First-principles data

formula; system; functional; remark; result
aluminium nitride; complex of Mg substituting for Al and Mg substituting for Al, charge -1, spin 1/2, about Cs symmetry, nucleus: N with 3 Al at 1.85 to 1.87 Å and 1 Mg at 2.06 Å, 3.12 Å from the atom with the most spin; HSE06 hybrid DFT; -; "isotropic part of the nitrogen-14 hyperfine tensor 5.00 MHz; axial part b of the ¹⁴N hyperfine interaction (A∥ = a_iso + 2b) 4.23 MHz; ¹⁴N NQCC 0.44 MHz; η 0.76; atomic spin population (Voronoi partitioning) 0.079 electrons; l = 0 projected spin population in the atom's PAW sphere 0.003 electrons"
gallium mononitride; complex of a missing Ga atom and Sc substituting for Ga, charge -2, spin 1/2, about C1 symmetry, nucleus: N with 3 Ga at 1.92 to 1.93 Å, with the most spin; r²SCAN on HSE06 geometries; in a test radical the isotropic part was over 25% off the all-electron value; "isotropic part of the nitrogen-14 hyperfine tensor 60.9 MHz; axial part b of the ¹⁴N hyperfine interaction (A∥ = a_iso + 2b) 36.8 MHz"